First-principles data

[DFT-HSE06] Ru5NiAl6 (space group P4/mmm), Au replacing Ru (Au(Ru)) (site 2 of 3), 1 in 20: density of states within about 0.4 eV of the Fermi level = 0.406 states/eV per atom